crystal & space group & method & mean density of states in a window of roughly ±0.2 eV centred on E$_F$ [states/eV per atom] & mean Fermi velocity ⟨v$_F$⟩ [10⁵ m/s] \\
\hline
tetragonal Pt$_2$Si & I4/mmm, tetragonal & DFT-r2SCAN & 0.236 & 11.15 \\